According to r2SCAN+SOC, hole carriers in ordered Sn0.5Ge0.5Te (No. 62) (remark: The undoped crystal's own electrons and holes change the coefficient by 10 μV/K or more up to 10¹⁸ per cm³ at 300 K, up to 10¹⁹ at 600 K and up to 10²⁰ at 900 K, and the second set's often at heavier doping and lower temperature too. Those values, of which some even have their sign reversed, hang on the gap, and on giving electrons and holes the same relaxation time. r2SCAN usually makes a gap too narrow. HSE06 gives these bands a gap of 0.47 eV) has a S at carrier concentration 1e+18 cm⁻³ and T = 600 K of -77 μV/K, a S at carrier concentration 1e+19 cm⁻³ and T = 600 K of 126 μV/K, a S at carrier concentration 1e+20 cm⁻³ and T = 600 K of 204 μV/K and a S at carrier concentration 1e+21 cm⁻³ and T = 600 K of 65 μV/K.
At the DFT (r2SCAN) level, TaCrIr2 (No. 139) shows an EFG V_zz (Ir) of 3.44 ×10²¹ V/m², an Ir quadrupolar asymmetry parameter η_Q of 0.21, a size of the Ir NMR quadrupolar coupling C_Q of 67.8 MHz and a highest NQR transition frequency for Ir of 34.2 MHz.